formula, system, method, remark, distance from the attacked Ti to the leaving O [Å], distance from the attacked Ti to the molecule's F [Å], distance from the molecule's F to the transferred H [Å], distance from the leaving O to the transferred H [Å]
SrTiO3 in non-crystalline form, "reaction Ti-O + HF → Ti-F + H-O of one molecule with one Ti-O bond, at one 1.84 Å bond picked for a low product, with the attacked Ti bonded to 5 O, and the leaving O to 1 Ti and 4 Sr at angles of 89°, 95°, 105° and 159° to the bond, in the product", r2SCAN+rVV10, a learned potential made the glass; other bonds change too; the molecule falls apart with no barrier; the attacked bond doesn't fully break, 2.29, 2.11, 3.15, 0.97